{"formula": "a-InGaZnO₄", "case": "O atom (neighbours In at 2.12 Å (which has 4 O), Ga at 2.12 Å (6 O), In at 2.13 Å (6 O), In at 2.42 Å (6 O); 2.21 Å from the defect) at an O vacancy (charge +2; the missing O was bonded to 3 In and 1 Ga; nearest metals In at 2.1 Å, Ga at 2.3 Å, In at 2.5 Å, In at 3.0 Å and Ga at 3.3 Å)", "xc": "HSE06 ΔSCF on r2SCAN geometries", "remark": "not checked against measurements; a learned potential made the glass; includes a lasting rearrangement of the glass; without the cell's charged background, about 0.2 eV higher per unit of positive charge", "ΔEB(O 1s) with respect to the pristine-film O average [eV]": 0.06}
{"formula": "amorphous In-Ga-Zn-O (In:Ga:Zn = 5:1:6)", "case": "O atom (of a hydroxyl; neighbours Zn at 2.08 Å (which has 4 O), Zn at 2.13 Å (5 O), Zn at 2.16 Å (5 O); H at 0.978 Å; 0.98 Å from the defect) at interstitial H (charge -1; as a hydroxyl; nearest metals Zn at 2.3 Å, Zn at 2.4 Å, Zn at 2.8 Å, Zn at 2.8 Å and In at 2.8 Å)", "xc": "r2SCAN ΔSCF", "remark": "a learned potential made the glass; it may ionize in a larger cell; metals trap two of the electrons, and in HSE06 such forms are almost never as stable as charge +1; includes a lasting rearrangement of the glass; without the cell's charged background, about 0.2 eV higher per unit of positive charge", "ΔEB(O 1s) with respect to the pristine-film O average [eV]": 0.79}
{"formula": "α-cristobalite SiO2(101) with 4.9 single silanols per nm²", "case": "O atom (in a molecule with no bond to the surface; bonded to C and Si; accepting an H bond from O) of intact adsorbed (3-aminopropyl)triethoxysilane, coverage 0.61 per nm²", "xc": "PBEsol ΔSCF on r2SCAN+rVV10 geometries", "remark": "not checked against measurements", "core-level O 1s binding-energy shift (relative to O bonded to C and Si in gaseous APTES) [eV]": 0.48}
{"formula": "hydroxylated monoclinic HfO2(-111), with 2.3 terminal OH and 2.3 bridging OH per nm²", "case": "O atom (in ClOS; bonded to S, and to Hf of the surface) of reacted SOCl2 (split into ClOS (on Hf and O) and Cl (on Hf)), coverage 0.76 per nm²", "xc": "PBEsol ΔSCF on r2SCAN+rVV10 geometries", "remark": "not checked against measurements; other products may be lower", "O 1s core-level shift (CLS) from the line of O bound to S in gas-phase SOCl₂ [eV]": -1.36}
{"formula": "amorphous In-Ga-Zn-O (In:Ga:Zn = 4:1:1)", "case": "O atom (neighbours In at 2.03 Å (which has 5 O), In at 2.09 Å (5 O), In at 2.19 Å (6 O); 2.68 Å from the defect) at an O vacancy (charge +2; the missing O was bonded to 3 In and 1 Ga; nearest metals Ga at 2.1 Å, In at 2.5 Å, In at 2.5 Å, In at 2.6 Å and Zn at 2.8 Å)", "xc": "LAK ΔSCF on r2SCAN geometries", "remark": "not checked against measurements; a learned potential made the glass; without the cell's charged background, about 0.2 eV higher per unit of positive charge", "ΔEB(O 1s) with respect to the pristine-film O average [eV]": -0.13}
{"formula": "amorphous Al2O3 on amorphous SiO2", "case": "O atom (bonded to 1 H at 0.97 Å and 2 Al at 1.86 Å; bonded to the added H; 3.1 Å into the amorphous Al2O3 from the interface) at interstitial H (charge +1; 4.0 Å into the amorphous Al2O3 from the interface) in a stack", "xc": "PBEsol ΔSCF on HSE06 geometries", "remark": "atoms' shifts narrowly missed their lab check; one small model of the interface", "ΔEB(O 1s) relative to the same atom in the defect-free system [eV]": 3.52, "O 1s ΔBE, initial-state part (with defect minus without, same atom) [eV]": 2.96, "O 1s chemical shift due to final-state effects, relative to the same atom in the defect-free system [eV]": 0.56}
{"formula": "clean (010) face of orthorhombic NiSi (Pnma, shortest axis b)", "case": "O atom (bonded to C, and to Si of the surface; O-C 1.26 Å, O-surface Si 1.81 Å) of intact adsorbed Mo(CO)6, surface coverage 0.89 nm⁻²", "xc": "RPBE ΔSCF on r2SCAN+rVV10 geometries", "remark": "not checked against measurements; the thin slab distorts; the surface is metastable, as it has a lower form; at best metastable, as a reacted form is lower; a bond of the surface opens", "O 1s XPS chemical shift (work function of the adsorbate-free surface added) from O bound to C in gas-phase molybdenum hexacarbonyl [eV]": -2.62}
{"formula": "amorphous SiO2 on rutile SnO2(101)", "case": "O atom (bonded to 3 Sn at 1.98 to 2.05 Å; 0.9 Å into the rutile SnO2 from the interface) in a stack", "xc": "PBEsol ΔSCF on HSE06 geometries", "remark": "atoms' shifts narrowly missed their lab check; one small model of the interface", "core-level O 1s binding-energy shift (relative to the mean line inside the rutile SnO2) [eV]": -0.06, "initial-state part of the O 1s shift (relative to the mean line inside the rutile SnO2) [eV]": -0.26, "final-state (screening) part of the O 1s shift (relative to the mean line inside the rutile SnO2) [eV]": 0.20}
{"formula": "monoclinic zirconia", "case": "Ru_Zr, charge -2, atom: O with 3 Zr at 2.12 to 2.24 Å and 1 Ru at 2.34 Å, 2.3 Å from the defect", "xc": "HSE06 ΔSCF on r2SCAN geometries", "remark": "such values missed their lab check", "O 1s BE shift referenced to the same crystallographic site in the pristine host [eV]": -0.88, "O 1s core-level shift with respect to the site-averaged pristine bulk value [eV]": -0.63}
{"formula": "clean Ru(0001) surface", "case": "O atom (bonded to H and C) of intact adsorbed acetic acid, surface coverage 0.99 nm⁻²", "xc": "RPBE ΔSCF on r2SCAN+rVV10 geometries", "remark": "not checked against measurements", "XPS chemical shift of O 1s vs. O bonded to H and C in the free AcOH molecule, corrected by adding the adsorbate-free surface's work function [eV]": -2.06}
{"formula": "GeO₂ layer on the (110) surface of germanium", "case": "O atom (bonded to 2 Ge at 1.74 to 1.79 Å with an angle of 132°; 0.1 Å into the amorphous GeO2 from the interface) in a stack", "xc": "PBEsol ΔSCF on HSE06 geometries", "remark": "atoms' shifts narrowly missed their lab check; one small model of the interface", "core-level shift (CLS) of O 1s from its mean binding energy at interior sites of the amorphous GeO₂ [eV]": -0.80, "initial-state (IS) term of the O 1s core-level shift (CLS) with the mean line inside the amorphous GeO₂ taken as zero [eV]": 0.05, "final-state screening component of the O 1s XPS shift from the mean line in the bulk-like region of the amorphous GeO₂ [eV]": -0.85}
{"formula": "amorphous HfO2 on monolayer MoS2", "case": "O atom (bonded to 1 H at 1.01 Å and 3 Hf at 2.23 to 2.28 Å; bonded to the added H; 3.7 Å into the amorphous HfO2 from the interface) at interstitial H (charge +1; 3.7 Å into the amorphous HfO2 from the interface) in a stack", "xc": "PBEsol ΔSCF on HSE06+D3(BJ) geometries", "remark": "atoms' shifts narrowly missed their lab check; one small model of the interface", "ΔEB(O 1s) relative to the same atom in the defect-free system [eV]": 1.61, "O 1s ΔBE, initial-state part (with defect minus without, same atom) [eV]": 1.10, "O 1s chemical shift due to final-state effects, relative to the same atom in the defect-free system [eV]": 0.51}
{"formula": "monoclinic HfO2(010) between Mo(110) electrodes", "case": "O atom (bonded to 3 Hf at 2.02 to 2.17 Å; 4.4 Å into the monoclinic HfO2(010) from the electrode's outer plane) in a stack", "xc": "LAK ΔSCF on r2SCAN geometries", "remark": "atoms' shifts narrowly missed their lab check; one small model of the interface; the shift's zero is unsure by a few tenths of an eV", "O 1s BE shift (reference: mean peak position in monoclinic HfO₂(010), 3–5.5 Å from the metal) [eV]": -0.37}
{"formula": "Mo(110), with half a layer of O in threefold hollows (2×1)", "case": "O atom (in CH3O; bonded to C, and to 3 Mo of the surface) of reacted SiMe3(OMe) (split into C3H9Si (on O) and CH3O (on Mo)), coverage 0.89 per nm²", "xc": "RPBE ΔSCF on r2SCAN+rVV10 geometries", "remark": "not checked against measurements; other products may be lower", "core-level O 1s binding-energy shift (relative to O bonded to C and Si in gaseous SiMe3(OMe), after adding the adsorbate-free surface's work function) [eV]": -0.49}
{"formula": "Al2O3 on In-terminated InAs(001)", "case": "O atom (bonded to 3 Al at 1.74 to 1.77 Å; 5.3 Å into the amorphous Al2O3 from the interface) in a stack", "xc": "PBEsol ΔSCF on HSE06 geometries", "remark": "atoms' shifts narrowly missed their lab check; one small model of the interface", "core-level shift (CLS) of O 1s from its mean binding energy at interior sites of the amorphous Al₂O₃ [eV]": 0.64, "initial-state (IS) term of the O 1s core-level shift (CLS) with the mean line inside the amorphous Al₂O₃ taken as zero [eV]": 0.37, "final-state screening component of the O 1s XPS shift from the mean line in the bulk-like region of the amorphous Al₂O₃ [eV]": 0.27}
{"formula": "zinc oxide", "case": "In_Zn–V_Zn pair, charge -1, atom: O with 3 Zn at 1.88 to 1.89 Å, 2.1 Å from the defect", "xc": "HSE06 ΔSCF on r2SCAN geometries", "remark": "such values missed their lab check", "ΔEB(O 1s) relative to the perfect crystal [eV]": -1.60}
{"formula": "amorphous In-Ga-Zn-O (In:Ga:Zn = 3:1:2)", "case": "O atom (of a hydroxyl; neighbours In at 2.16 Å (which has 6 O), In at 2.17 Å (6 O), Zn at 2.25 Å (5 O); H at 0.981 Å; 0.98 Å from the defect) at interstitial H (charge -1; as a hydroxyl; nearest metals Zn at 2.2 Å, In at 2.5 Å, In at 2.7 Å, Ga at 3.3 Å and Ga at 3.3 Å)", "xc": "LAK ΔSCF on r2SCAN geometries", "remark": "a learned potential made the glass; the structure isn't a minimum in HSE06; it may ionize in a larger cell; metals trap two of the electrons, and in HSE06 such forms are almost never as stable as charge +1; includes a lasting rearrangement of the glass; without the cell's charged background, about 0.2 eV higher per unit of positive charge", "ΔEB(O 1s) with respect to the pristine-film O average [eV]": 1.77}
{"formula": "SiO₂ over Si₃N₄", "case": "O atom (bonded to 2 Si at 1.65 to 1.67 Å with an angle of 140°; 2.4 Å from the defect's centre; 2.7 Å into the amorphous SiO2 from the interface) at an O vacancy (charge 0; 4.0 Å into the amorphous SiO2 from the interface) in a stack", "xc": "HSE06 ΔSCF", "remark": "atoms' shifts narrowly missed their lab check; one small model of the interface", "EB − ⟨EB⟩ for O 1s (average taken inside the amorphous SiO₂ without the defect) [eV]": -0.22}
{"formula": "HfO₂ layer on the (001) surface of silicon", "case": "O atom (bonded to 3 Hf at 2.01 to 2.13 Å; 0.1 Å from the defect's centre; 4.3 Å into the amorphous HfO2 from the interface) at an O vacancy (charge +2; 4.2 Å into the amorphous HfO2 from the interface) in a stack", "xc": "PBEsol ΔSCF on HSE06 geometries", "remark": "atoms' shifts narrowly missed their lab check; one small model of the interface; includes a wider rearrangement of the stack; atoms move off their sites; the defect has rebonded away from its first site; not converged with the cell's size", "EB − ⟨EB⟩ for O 1s (average taken inside the amorphous HfO₂ without the defect) [eV]": 0.73, "ΔE_init(O 1s) relative to the mean binding energy inside defect-free a-HfO₂ [eV]": 0.75, "core-hole relaxation contribution to the O 1s chemical shift vs. the defect-free a-HfO₂ interior average [eV]": -0.02}
{"formula": "cuprite cuprous oxide", "case": "V_O, charge 0, atom: O with 4 Cu at 1.85 to 1.94 Å, 3.4 Å from the defect", "xc": "r2SCAN ΔSCF", "remark": "such values missed their lab check", "ΔEB(O 1s) relative to the perfect crystal [eV]": -0.31, "initial-state contribution to the O 1s core-level shift relative to the perfect crystal [eV]": -0.18, "screening contribution to the O 1s binding-energy shift with respect to the pristine crystal [eV]": -0.13}
{"formula": "rutile tin dioxide", "case": "Al_Sn–Ta_Sn pair, charge 0, atom: O with 1 Ta at 1.95 Å, 1 Al at 2.08 Å and 1 Sn at 2.10 Å, 1.9 Å from the defect", "xc": "HSE06 ΔSCF on r2SCAN geometries", "remark": "such values missed their lab check", "ΔEB(O 1s) relative to the perfect crystal [eV]": 0.05}
{"formula": "amorphous In-Ga-Zn-O (In:Ga:Zn = 10:1:1)", "case": "O atom (neighbours Ga at 1.90 Å (which has 4 O), In at 2.09 Å (5 O), In at 2.29 Å (6 O), In at 2.29 Å (4 O); 2.69 Å from the defect) at an O vacancy (charge 0; the missing O was bonded to 3 In; nearest metals In at 2.0 Å, In at 2.1 Å, In at 2.3 Å, In at 2.9 Å and Zn at 3.2 Å)", "xc": "HSE06 ΔSCF on r2SCAN geometries", "remark": "not checked against measurements; a learned potential made the glass; it may ionize in a larger cell", "ΔEB(O 1s) with respect to the pristine-film O average [eV]": 0.52}
{"formula": "H-terminated Si₀.₅Ge₀.₅(100)-(2×1) (one H per dimer atom)", "case": "O atom (bonded to 2 Si of the surface) of reacted N2O (split into N2 (with no bond to the surface) and O (on Si)), surface coverage 0.82 nm⁻²", "xc": "r2SCAN ΔSCF on r2SCAN+rVV10 geometries", "remark": "not checked against measurements; one random arrangement of the alloy; other products may be lower", "O 1s core-level shift (CLS) from the line of O bound to N in gas-phase N₂O [eV]": -5.95, "O 1s initial-state shift vs. N-bound O in N₂O(g) [eV]": -2.48, "screening term in ΔEB(O 1s) relative to N-bound O in N₂O(g) [eV]": -3.47}
{"formula": "all-amorphous HfO₂-on-Al₂O₃ stack", "case": "O atom (bonded to 1 Al at 1.77 Å and 2 Hf at 2.05 to 2.57 Å; 1.6 Å from the defect's centre; 0.5 Å into the amorphous HfO2 from the interface) at an O vacancy (charge +2; 1.0 Å into the amorphous Al2O3 from the interface) in a stack", "xc": "r2SCAN ΔSCF on HSE06 geometries", "remark": "atoms' shifts narrowly missed their lab check; one small model of the interface; includes a wider rearrangement of the stack", "ΔEB(O 1s) relative to the same atom in the defect-free system [eV]": 0.73}
{"formula": "O-terminated TiN(111) (1 ML of O on the sites of the next N layer, with H on one third of the O atoms)", "case": "O atom (in HO2; bonded to H and O, and to Ti of the surface) of reacted O2 (turned into HO2 (with H from the slab, on Ti)), surface coverage 1.08 nm⁻²", "xc": "PBEsol ΔSCF on r2SCAN+rVV10 geometries", "remark": "not checked against measurements; an idealized termination; other products may be lower", "EB(O 1s) + Φ(adsorbate-free surface) − EB(O 1s of O bonded to 2 H in gas-phase H₂O) [eV]": -3.08}
{"formula": "all-amorphous ZrO₂-on-SiO₂ stack", "case": "O atom (bonded to 1 Si at 1.59 Å and 1 Zr at 2.07 Å with an angle of 127°; 0.5 Å into the amorphous ZrO2 from the interface) in a stack", "xc": "r2SCAN ΔSCF on HSE06 geometries", "remark": "atoms' shifts narrowly missed their lab check; one small model of the interface", "core-level shift (CLS) of O 1s from its mean binding energy at interior sites of the amorphous ZrO₂ [eV]": 0.31}
{"formula": "non-crystalline Ga-Zn oxide of metal composition Ga:Zn = 1:1", "case": "O atom (of those within 4 Å) whose 1s level changes most at an O vacancy (charge +2)", "xc": "HSE06 ΔSCF on r2SCAN geometries", "remark": "not checked against measurements; a learned potential made the glass; without the cell's charged background, about 0.2 eV higher per unit of positive charge; some sites include a lasting rearrangement of the glass", "O 1s ⟨ΔEb⟩ over 8 sites (zero at the mean O binding energy of the film without defects) [eV]": 0.64, "lowest O 1s core-level shift among 8 sites, relative to the mean O 1s binding energy of the defect-free film [eV]": -1.06, "ΔBE(O 1s) relative to the O mean in the defect-free film (max of 8 sites) [eV]": 1.43}
{"formula": "amorphous SiO2 on amorphous InGaZnO4", "case": "O atom (bonded to 1 H at 0.97 Å, 2 Zn at 2.05 to 2.15 Å and 1 In at 2.30 Å; bonded to the added H; 5.2 Å into the amorphous InGaZnO4 from the interface) at interstitial H (charge +1; 6.0 Å into the amorphous InGaZnO4 from the interface) in a stack", "xc": "r2SCAN ΔSCF on HSE06 geometries", "remark": "atoms' shifts narrowly missed their lab check; one small model of the interface", "EB − ⟨EB⟩ for O 1s (average taken inside the amorphous InGaZnO₄ without the defect) [eV]": 1.53}
{"formula": "all-amorphous HfO₂-on-InGa₃Zn₂O₈ stack", "case": "O atom (bonded to 2 Ga at 1.83 to 1.84 Å and 1 In at 2.25 Å; 2.9 Å from the defect's centre; 5.0 Å into the amorphous InGa3Zn2O8 from the interface) at an O vacancy (charge 0; 2.5 Å into the amorphous InGa3Zn2O8 from the interface) in a stack", "xc": "HSE06 ΔSCF", "remark": "atoms' shifts narrowly missed their lab check; one small model of the interface", "ΔEB(O 1s) relative to the same atom in the defect-free system [eV]": 0.10}
{"formula": "monoclinic HfO2(001) on amorphous SiO2", "case": "O atom (bonded to 1 Si at 1.67 Å and 2 Hf at 2.10 to 2.11 Å; 2.3 Å from the defect's centre; 0.3 Å into the monoclinic HfO2 from the interface) at an O vacancy (charge +1; spin moment 1 μB; 2.6 Å into the monoclinic HfO2 from the interface) in a stack", "xc": "PBEsol ΔSCF on HSE06 geometries", "remark": "atoms' shifts narrowly missed their lab check; one small model of the interface; the mean of any spin-split line", "EB(O 1s) − mean EB(O 1s, interior of defect-free monoclinic HfO₂) [eV]": 1.03}
{"formula": "non-crystalline In-Zn oxide of metal composition In:Zn = 1:3", "case": "O atom (of a hydroxyl; neighbours Zn at 1.97 Å (which has 5 O), In at 2.10 Å (6 O); H at 1.011 Å; 1.01 Å from the defect) at interstitial H (charge +1; as a hydroxyl; nearest metals Zn at 2.3 Å, In at 2.5 Å, Zn at 2.7 Å, Zn at 2.7 Å and Zn at 2.8 Å)", "xc": "r2SCAN ΔSCF", "remark": "a learned potential made the glass; includes a lasting rearrangement of the glass; without the cell's charged background, about 0.2 eV higher per unit of positive charge", "ΔEB(O 1s) with respect to the pristine-film O average [eV]": 0.79}
{"formula": "Ru(0001)/amorphous SiO₂/Ru(0001) with an excess of 1.1 O atoms nm⁻²", "case": "O atom (bonded to 1 Si at 1.64 Å and 2 Ru at 2.17 to 2.24 Å; 1.7 Å into the amorphous SiO2 from the electrode's outer plane) in a stack", "xc": "r2SCAN ΔSCF", "remark": "atoms' shifts narrowly missed their lab check; one small model of the interface; the shift's zero is unsure by a few tenths of an eV", "O 1s BE shift (reference: mean peak position in amorphous SiO₂, 3–5.5 Å from the metal) [eV]": -1.79}